DFT results

According to HSE06 hybrid DFT, Zn incorporated on the Si sublattice (ZnSi) (5-fold site) in MgLa$_2$Cu$_4$Si$_3$ in C222, #21 (1 out of 9) has a ΔE$_{sub}$ of 1.01 eV.

At the r2SCAN meta-GGA level, V$_2$Se$_3$ (010) in P2$_1$/m, #11 (9.8 Å thick layer) shows an ionization potential of 5.22 eV.

According to DFT (PBEsol), Nb$_3$VGa$_2$C$_2$ (11$\bar{2}$0) in P3m1, #156 (7.7 Å thick layer) has a DOS near E$_F$ (about ±0.2 eV) of 0.704 states/eV per atom.

According to HSEsol, Nb$_4$MoNi in P4/mmm, #123 has a DOS near E$_F$ (about ±0.4 eV) of 0.745 states/eV per atom.

At the DFT (PBEsol) level, Sc$_4$GaC$_2$Bi in P$\bar{6}$m2, #187 shows an elastic stiffness constant C$_{33}$ of 168.5 GPa, an elastic stiffness constant C$_{44}$ of 49.40 GPa, a ν$_H$ of 0.247, a polycrystalline longitudinal sound velocity of 5.507 km s⁻¹, a transverse acoustic velocity v$_T$ in polycrystalline form of 3.191 km s⁻¹ and a Θ$_D$ (elastic) of 405.6 K.

At the DFT (PBEsol) level, HfZr$_2$N (11$\bar{2}$0) in R$\bar{3}$m, #166 (9.6 Å thick layer) shows a work function Φ of 3.16 eV.

According to SG4, Mg4Au3In in R-3m (remark: doubtful: it includes the strain energy of another functional's geometry) has an E$_f$ of -0.44 eV per atom.

According to HSE06 hybrid DFT, a (110) film of Fe4IrAl5 (about 8 Å thick, with Zn for the outermost Al) has a computed E$_{gap}$ of 0.00 eV.

When bulk GaP0.2As0.8 (alloy, F-43m) is measured, the band gap is 1.65 eV (300 K, direct, electroreflectance). At the HSE06@PBE level, ordered GaP$_{0.2}$As$_{0.8}$ (100) in Imm2, #44 (4.0 Å thick layer) shows a computed E$_{gap}$ of 2.34 eV.

According to HSE06 hybrid DFT, ordered Mg$_{0.75}$Hg$_{0.25}$Se$_{0.75}$Te$_{0.25}$ in Pm, #6 has a unit cell dimension a of 7.040 Å, a lattice constant b of 4.349 Å, a lattice parameter c of 7.488 Å, a ρ of 4.621 g/cc, a mean nearest-neighbour distance of 2.623 Å and an average distance from Hg to its 4 nearest neighbors of 2.726 Å.

At the r2SCAN meta-GGA level, the (010) surface of PbCuF4 in C2/m (8.6 Å film) shows an ionization potential of 7.82 eV.

According to r2SCAN meta-GGA, ordered In$_{0.5}$Ga$_{0.25}$Al$_{0.25}$N in P$\bar{4}$2m, #111 has a unit cell dimension a of 4.688 Å and a lattice parameter c of 4.758 Å.